{"formula": "CdMg2S2Se", "sg": "Cmc2_1, orthorhombic", "case": "(010) facet, 7.1 Å film", "xc": "r²SCAN", "surface energy [J m-2]": 0.51}
{"formula": "Hf2MoSi4Ti3", "sg": "Pm, monoclinic", "xc": "vdW-DF-C09", "mean density of states in a window of roughly ±0.4 eV centred on EF [states/eV per atom]": 0.523}
{"formula": "AcBiK2Te4", "sg": "P2/m, monoclinic", "xc": "r²SCAN", "enthalpy of formation [eV atom⁻¹]": -1.24}
{"formula": "B2 ruthenium monoaluminide", "case": "zirconium-on-aluminum substitution, 1 in 16", "xc": "LDA", "mean density of states in a window of roughly ±0.4 eV centred on EF [states/eV per atom]": 0.761}
{"formula": "Bi8O8S3Te", "sg": "C2/m, monoclinic", "xc": "r²SCAN", "ρ_calc [g cm⁻³]": 9.014, "mean nearest-neighbour (NN) spacing [Å]": 2.445, "a-axis length [Å]": 7.848, "b [Å]": 7.771, "unit-cell parameter c [Å]": 12.24, "lattice angle β of the conventional cell [degrees]": 92.83}
{"formula": "Ag5AlAu2", "sg": "Pbam, orthorhombic", "case": "neutral aluminum on the silver site (site 1 of 3), 32-atom cell", "xc": "r2SCAN+D3(BJ)", "mean density of states in a window of roughly ±0.4 eV centred on EF [states/eV per atom]": 0.270}
{"formula": "Hf2NbSb", "sg": "P4/mmm", "case": "Ta substituting for Nb, 1 in 8", "xc": "BLYP", "remark": "doubtful: it includes the strain energy of another functional's geometry", "substitutional energy [eV]": 0.22}
{"formula": "CaI6KSb", "sg": "P312, trigonal", "case": "(11-20) facet, 7.8 Å film", "xc": "r²SCAN", "CBM depth below vacuum [eV]": 3.90}
{"formula": "BaCaS3Zn", "sg": "Cmcm, orthorhombic", "case": "neutral calcium vacancy defect, 36-atom cell", "xc": "PBEsol", "remark": "doubtful: the moment doesn't fit the electron count, so bands are partly filled on this k-mesh", "total magnetic moment per cell [μ_B]": 0.897, "largest local spin magnetic moment μ_spin [μ_B]": 0.082}
{"formula": "Sr4SbBr5", "sg": "C2/m", "xc": "HSE06", "volume per atom [Å³ per atom]": 39.4}
{"formula": "Co4MoNb", "sg": "P-3m1, trigonal", "xc": "HSEsol", "remark": "doubtful", "largest local spin magnetic moment μ_spin [μ_B]": 2.070}
{"formula": "Au2Cu2Sn", "sg": "P4/mbm, tetragonal", "case": "neutral tin vacancy defect, 30-atom cell", "xc": "AM05", "mean density of states in a window of roughly ±0.4 eV centred on EF [states/eV per atom]": 0.291}
{"formula": "Rh8Sb2Zr", "sg": "Immm, orthorhombic", "case": "(001) facet, 12.1 Å film", "xc": "HSEsol", "E_vac − EF [eV]": 5.01}
{"formula": "AsCu2GaSe4", "sg": "I-42m, tetragonal", "case": "(100) facet, 5.7 Å film", "xc": "BEEF-vdW", "remark": "doubtful: it includes the strain energy of another functional's geometry", "surface energy [J m-2]": 0.42}
{"formula": "CaPdY2", "sg": "P4/mmm, tetragonal", "xc": "r²SCAN", "mean density of states in a window of roughly ±0.4 eV centred on EF [states/eV per atom]": 0.958}
{"formula": "RuTa2", "sg": "P4/mmm, tetragonal", "case": "(110) facet, 9.0 Å film", "xc": "BEEF-vdW", "surface energy [J m-2]": 2.56}